Simulation summary

* clean (110) facet of RuAl, ordered monolayer of the thiol C11H22S (R-SH → RS* + ½ H2, R = undec-10-enyl), 5.32 molecules/nm², 2 per cell: rev-vdW-DF2 (remark: this kind of calculation missed its lab check; r2SCAN+rVV10's magnetism here may be an artefact; such changes were mostly too negative) change in work function on coating -1.09 eV
* α-quartz SiO2(0001) with 9.7 geminal silanols per nm², ordered monolayer of the silanetriol C6H3F5O3Si (O-H* + R-Si(OH)3 → O-Si(OH)2R* + H2O, R = pentafluorophenyl), 3.25 molecules per nm², 2 per cell: r²SCAN+rVV10 on rev-vdW-DF2 geometries (remark: this kind of calculation missed its lab check; such changes were mostly too negative; the silanes aren't cross-linked; includes a rearrangement of the surface) change in work function on coating (the step in the vacuum level, with no band bending) 0.31 eV